Calculations on CrNiMo2B2 [No. 30] with DFT (PBEsol) yield a V/N of 10.4 Å3/atom. With DFT (r2SCAN), we obtain for Ta2W6NbMo [No. 38] a V/N of 16.4 Å3/atom. Calculations on SrMg6Al2 [No. 123] with hybrid DFT (HSE06) yield a V/N of 24.4 Å3/atom. With hybrid DFT (HSE06), we obtain for wolframite-type ScTaO4 [P2/c] a V/N of 11.7 Å3/atom. With DFT (r2SCAN), we obtain for PdPt4Ag3 [No. 38] a V/N of 15.8 Å3/atom. Calculations on Ta2Pb2Se3S [No. 8] with DFT (PBEsol) yield a V/N of 23.1 Å3/atom. Calculations on ScW5 [No. 12] with DFT (r2SCAN) yield a V/N of 16.5 Å3/atom. With DFT-LDA, we obtain for MgZr3 [No. 59] a V/N of 21.1 Å3/atom. With hybrid DFT (HSE06), we obtain for NaLuO2 [No. 166] a V/N of 13.2 Å3/atom. Calculations on RbIrTe2 [No. 166] with PET-OMAD-S (machine-learned potential) yield a V/N of 28.7 Å3/atom. Calculations on InBi2 [No. 191] with DFT (r2SCAN) yield a V/N of 31.3 Å3/atom. With PET-OMAD-S (machine-learned potential), we obtain for Ta4Mo [No. 139] a V/N of 17.1 Å3/atom. With DFT (PBEsol), we obtain for La4Al3FeC4N4 [No. 121] a V/N of 12.9 Å3/atom. Calculations on Mg4Zn2S4TeSe [No. 8] with PET-MAD-S 1.6+D3(BJ) (machine-learned potential) yield a V/N of 23.3 Å3/atom. Calculations on ThIrBi [No. 216] with DFT (PBEsol) yield a V/N of 25.9 Å3/atom. With PET-OMAD-S (machine-learned potential), we obtain for Pd3AgCu2 [No. 164] a V/N of 13.9 Å3/atom. Calculations on SnCdSe2 [No. 123] with DFT (PBEsol) yield a V/N of 24.2 Å3/atom. With hybrid DFT (HSE06), we obtain for Cu2Al2STe3 [C2] a V/N of 25.1 Å3/atom. With DFT (r2SCAN), we obtain for Na3Ba3AsSb2 [No. 189] a V/N of 34.0 Å3/atom. With r²SCAN+D3(BJ), we obtain for CaBiO3 [No. 14] a V/N of 14.2 Å3/atom. With DFT (r2SCAN), we obtain for TbB12 [Fm-3m] a V/N of 8.0 Å3/atom. With DFT (r2SCAN), we obtain for Ti6CuTeSe [No. 174] a V/N of 16.7 Å3/atom. Calculations on Pt4NiCo5 [No. 65] with r²SCAN+rVV10 yield a V/N of 12.7 Å3/atom. Calculations on Cd4Zn4Te3S5 [Cm] with Stillinger-Weber (force field) yield a V/N of 25.5 Å3/atom. Calculations on Zn5Se2Te3 [No. 44] with DFT (PBEsol) yield a V/N of 25.6 Å3/atom. Calculations on Hf2TeSe [Pc] with mBEEF yield a V/N of 20.8 Å3/atom. With r²SCAN+D3(BJ), we obtain for InSiTe3 [No. 162] a V/N of 31.3 Å3/atom. Calculations on HfVAu4 [No. 123] with PET-OMat-S (machine-learned potential) yield a V/N of 17.8 Å3/atom. With DFT (PBEsol), we obtain for Be4ZnCd3S2Te6 [No. 42] a V/N of 24.7 Å3/atom. Calculations on SrPdAl3 [No. 107] with DFT (PBEsol) yield a V/N of 20.5 Å3/atom. With SevenNet-l3i5+D3(BJ) (machine-learned potential), we obtain for Ca6Sn2O [No. 225] a V/N of 25.6 Å3/atom. Calculations on HfSnS4 [Pmc21] with r²SCAN+D3(BJ) yield a V/N of 23.0 Å3/atom.